Calculated properties

InGaAl6As6BiSb (Cm) by CAM-B3LYP (remark: doubtful: it includes the strain energy of another functional's geometry) => formation energy referenced to the Cm phases of In2Al6As6BiSb and Ga2Al6As6BiSb -2.126 meV/atom
OZr2(001) surface (P42/mnm, No. 136), film 6.5 angstroms in thickness by hybrid DFT (HSE06) (remark: doubtful: it includes the strain energy of another functional's geometry) => surface formation energy 1.84 J m-2
AlFe3Y2 (R-3m, No. 166) by DFT (r2SCAN) => near-Fermi-level density of states (DOS, window half-width ≈ 0.4 eV) 0.934 states/eV per atom, spin polarization P close to the Fermi level -40.40 %, maximum local spin moment 2.179 μB
IrPdSi2 (P21/m), (010) surface, 10.5 Å film by HISS (remark: doubtful: it includes the strain energy of another functional's geometry) => surface formation energy 2.06 J m-2